Calculated properties

[PBE] monoclinic ordered Si0.5Ge0.5O2 (space group P21): lattice constant a = 5.040 Å, lattice constant b = 8.534 Å, lattice constant c = 5.150 Å, density = 2.831 g/cm³, mean distance to the nearest neighbour = 1.647 Å, β of the conventional cell = 119.3 °
[PBE+U] trigonal Rb2Sc2Cr2O7 (space group P-3m1): lattice constant a = 6.022 Å, lattice constant c = 8.787 Å